DFT results

Within r2SCAN+rVV10, HfNCl (R-3m) (under +1.6% of biaxial strain in the (0001) plane (on the ordered crystal's own axes)) is found to have a calculated widest gap near the Fermi level of 2.486 eV and a calculated gap between filled and empty levels of 2.486 eV. Experimentally, unstrained HfNCl (β, R-3m) has a band gap of 3.5 eV (indirect, approximate).

Within HSE06+D3(BJ), neutral V_Ga in GaAl2PAs2 (P3m1) (supercell size: 24 atoms) (remark: doubtful: the moment doesn't fit the electron count, so bands are partly filled on this k-mesh) is found to have a calculated widest gap near the Fermi level of 0.988 eV, a calculated gap between filled and empty levels of 0.000 eV, a net spin moment of the cell of 1.5 μB and a largest spin moment on one atom of 0.238 μB.